trigonal B2 H8 Mg1 (P-3m1)
functional: PBE+D3(BJ)
calculated smallest direct gap: 4.734 eV

tetragonal Hf1 N2 Ti1 (P4/mmm), (001) in-plane biaxial strain of -1.5%
functional: LAK
volume: 10.6 Å³ per atom

rhombohedral Pb1 S5 Zn4 (R3m)
functional: DFT (PBEsol)
electron effective mass: 1.00 electron masses

trigonal B1 Ga2 N4 Sc1 (P3m1), lattice fixed to that of Ga₂AlBN₄
functional: rev-vdW-DF2
hole mass (harmonic mean over directions): 0.644 m_e

orthorhombic Bi1 K1 O6 Zr2 (Pmm2)
functional: DFT (PBE)
remark: doubtful
electron effective mass: 1.33 electron masses

trigonal Al1 Ga3 P3 Sb1 (P3m1), (10-10) in-plane biaxial strain of -3%
functional: DFT (PBEsol)
energy relative to the unstrained cell: 19.58 meV/atom
mean in-plane stress, positive in tension: -4.755 GPa

cubic Co4 Nb1 Ti1 (F-43m)
functional: MACE-MPA-0 (machine-learned potential)
remark: without LO-TO splitting
highest zone-center phonon: 345 cm⁻¹

monoclinic Ge2 N4 Si1 (Cc), +1.12% [010]/[001] shear strain
functional: DFT (PBEsol)
electron effective mass: 0.30 electron masses

monoclinic Ge1 Se4 Sn1 (P2₁/c), uniaxial strain ∥ [010]: +1.6%
functional: PET-OMat-S (machine-learned potential)
volume: 27.8 Å³ per atom

monoclinic Al2 As1 Ga2 N3 (Cm), +3% biaxial (010) strain at constant perpendicular cell length
functional: DFT (LDA)
mean distance to the nearest neighbour: 2.022 Å
shortest distance from Al to its first shell of neighbours: 1.950 Å
longest distance from Al to its first shell of neighbours: 2.199 Å

trigonal Al3 As2 P1 (P3m1)
functional: AM05
electron effective mass: 0.32 electron masses

monoclinic Ge3 Ni2 Pd2 Si1 (Pm), (001) in-plane biaxial strain of -3%
functional: PET-OMat-S (machine-learned potential)
energy relative to the unstrained cell: 15.15 meV/atom
mean in-plane stress, positive in tension: -5.480 GPa

C1 Ge1, 2D slab
functional: GFN1-xTB (tight binding)
remark: without LO-TO splitting
highest zone-center phonon: 803 cm⁻¹

trigonal Mo1 Re1 S8 Sn2 (P3m1), uniaxial strain ∥ [11-20]: +2.4%
functional: rev-vdW-DF2
density of states within about 0.4 eV of the Fermi level: 0.229 states/eV per atom

monoclinic Al1 Ga1 Lu2 O6 (Cm)
functional: MACE-MPA-0 (machine-learned potential)
remark: without LO-TO splitting
highest zone-center phonon: 725 cm⁻¹

PbF4 (I4/mmm)
functional: PBE+D3(BJ)
remark: doubtful
lattice constant c: 8.119 Å
expt.: a = 4.247, c = 8.028 Å